DFT results

## B6Hf2Zr in P6/mmm
r2SCAN results
mass density: 9.448 g/cm3
mean nearest-neighbour distance: 2.044 angstrom
unit-cell parameter a: 5.448 angstrom
cell length c: 3.508 angstrom
mean distance d_avg of the 12 nearest atoms from the Zr site: 2.529 angstrom

## MgTiPdIn in F-43m
r2SCAN results
mass density: 6.887 g/cm3
mean nearest-neighbour distance: 2.843 angstrom
unit-cell parameter a: 6.565 angstrom
mean distance d_avg of the 8 nearest atoms from the Ti site: 2.843 angstrom

## MgO6Sr2Te in C2/m
r2SCAN results
mass density: 5.646 g/cm3
mean nearest-neighbour distance: 2.063 angstrom
unit-cell parameter a: 9.693 angstrom
b-axis length: 5.597 angstrom
cell length c: 5.630 angstrom
lattice parameter β (conventional cell): 125.4 degrees

## Pb2CdSeS2 in C2/c
r2SCAN results
mass density: 7.268 g/cm3
mean nearest-neighbour distance: 2.815 angstrom
unit-cell parameter a: 7.253 angstrom
b-axis length: 12.48 angstrom
cell length c: 7.260 angstrom
lattice parameter β (conventional cell): 111.3 degrees

## NiSe in Fm-3m
PBEsol results
mass density: 7.778 g/cm3
mean nearest-neighbour distance: 2.449 angstrom
unit-cell parameter a: 4.899 angstrom
mean distance d_avg of the 6 nearest atoms from the Se site: 2.449 angstrom
experiment: NiSe (mäkinenite (γ), R3m): density = 7.22 g/cm³ (calculated from X-ray cell)

## HgPb3Se2Te2 in P3m1
r2SCAN results
mass density: 6.396 g/cm3
mean nearest-neighbour distance: 2.907 angstrom
unit-cell parameter a: 4.578 angstrom
cell length c: 17.67 angstrom
mean distance d_avg of the 4 nearest atoms from the Pb site: 3.054 angstrom

## fluorite CaF2, under biaxial strain of +2% in the (110) plane
r2SCAN results
mass density: 3.149 g/cm3
mean nearest-neighbour distance: 2.353 angstrom
shortest Ca–X distance (X in the first shell): 2.353 angstrom
largest Ca–ligand distance in the first coordination shell: 2.395 angstrom
εzz (z normal to the (110) plane): -1.647 %
experiment: unstrained CaF2 (Fm-3m): density = 3.18 g/cm³ (natural)

## Ag3O4Sb in R3c
r2SCAN results
mass density: 6.859 g/cm3
mean nearest-neighbour distance: 2.048 angstrom
unit-cell parameter a: 8.857 angstrom
cell length c: 10.89 angstrom
mean distance d_avg of the 4 nearest atoms from the Sb site: 1.897 angstrom